{"formula": "triclinic In(IO3)2(OH)·H2O", "sg": "P-1", "xc": "HSE06", "electronic dielectric constant": 3.36, "refraction index": 1.83, "Δn": 0.185, "R (below Eg)": 0.086, "electronic polarizability [Å³ per formula unit]": 18.3}